First-principles data

Compound; Symmetry; System; Functional; Remark; Mean electron mass [electron masses]
trigonal MgI2; P3m1; nanosheet, 1 layer; PBEsol+D3(BJ); -; 0.84
Hf3Pt2Se10; C2/m; -; vdW-DF-C09; -; 0.60
InGeS3; P-31m; -; HISS; -; 0.22
cubic Ta3Ba4NaO12; Im-3m; -; r2SCAN+rVV10; -; 0.81
rhombohedral B4PAs2Sb; R3m; -; HSE06; -; 0.29
trigonal HgB2C8N8; P-3m1; -; r2SCAN+D3(BJ)+SOC; -; 1.34
monoclinic Sn5S6Se4; C2/m; -; rVV10; doubtful; 0.33
tetragonal InSc2N3; I4/mmm; -; r2SCAN; -; 0.34